Calculated properties

DFT (PBE) predicts that neutral Li at an interstitial site (Li_i) in N6Sc5Y [#12] (vs. pure elements, 24 atoms/cell) has a defect formation enthalpy ΔHf of 2.6 eV. PBE+D3(BJ) predicts that a neutral Hf interstitial (Hf_i) in AsHfI [#156] (biaxially strained by -1% in the (0001) plane (ordered-cell indices), supercell of 27 atoms, chemical potentials of the pure elements) (remark: doubtful) has a defect formation enthalpy ΔHf of 0.5 eV. PBE+D3(BJ) predicts that a neutral missing O atom (VO) in romarchite (OSn) (32-site supercell, μ_O at the O-rich limit) has a defect formation enthalpy ΔHf of 3.9 eV. PBE+D3(BJ) gives a neutral Nb-on-Mo antisite in NbMoSe4 [P-6m2] (24-atom cell, from the pure elements) a defect formation enthalpy ΔHf of -0.5 eV. DFT (r2SCAN) gives neutral antisite As on the B sublattice (AsB) in a sheet of AsB (32-site supercell, μ_B at the B-rich limit) a defect formation enthalpy ΔHf of -0.3 eV. MACE-MPA-0 (machine-learned potential) gives neutral antisite In on the Al sublattice (InAl) (site 2 of 3) in Al3InO6 [#146] (vs. pure elements, 40 atoms/cell) a defect formation enthalpy ΔHf of 4.4 eV. PBE+D3(BJ) gives a neutral missing S atom (VS) (next to 3 Nb) in NbS4W [#187] (vs. pure elements, 24 atoms/cell) a defect formation enthalpy ΔHf of 2.8 eV. DFT (LDA) predicts that a neutral Se-on-S antisite (site 4 of 4) in TiMoS2Se2 [P3m1] (36-atom cell, from the pure elements) (remark: doubtful: it includes the strain energy of another functional's geometry) has a defect formation enthalpy ΔHf of 0.6 eV. PET-OMat-S (machine-learned potential) predicts that a neutral Al vacancy (next to 1 C and 3 N) in Al6C3N2 [R-3m] (33-atom cell, from the pure elements) has a defect formation enthalpy ΔHf of 5.3 eV. SevenNet-0+D3(BJ) (machine-learned potential) predicts that neutral antisite S on the W sublattice (SW) in Mo3S7SeW [#156] (vs. pure elements, 48 atoms/cell) has a defect formation enthalpy ΔHf of 4.6 eV. PET-MAD-S 1.6 (machine-learned potential) gives a neutral missing Ta atom (VTa) in N3NbTaTi [#25] (vs. pure elements, 24 atoms/cell) a defect formation enthalpy ΔHf of 4.2 eV. DFT (LDA) predicts that a neutral Sn vacancy in SnGeO4 [P2/c] (24-atom cell, from the pure elements) (remark: doubtful: it includes the strain energy of another functional's geometry) has a defect formation enthalpy ΔHf of 11.5 eV.